4Hb-TaS2 in P63/mmc, Te substituting for Ta (site 1 of 2), 25% Te; DFT-LDA; near-Fermi-level density of states (DOS, window half-width ≈ 0.4 eV): 0.487 states/eV per atom
TaSi₂ in P3₁12, Mo dopant on a Si site, on 1 of 18 sublattice sites; DFT (PBEsol); near-Fermi-level density of states (DOS, window half-width ≈ 0.4 eV): 0.359 states/eV per atom
Ga₂NiRh₄Mn in P4/mmm, neutral Ga-site vacancy (site 1 of 2), 32-site supercell; BEEF-vdW; near-Fermi-level density of states (DOS, window half-width ≈ 0.4 eV): 0.855 states/eV per atom; DOS spin polarization near EF: 5.19 %; net spin magnetic moment per cell: 24.18 Bohr magnetons; maximum local spin moment: 3.497 Bohr magnetons
Ni₇PdGe₂Si₆ in Pm, neutral Ni-site vacancy (next to 4 Ni and 6 Si), 32-site supercell; HSE06 hybrid DFT; near-Fermi-level density of states (DOS, window half-width ≈ 0.4 eV): 0.236 states/eV per atom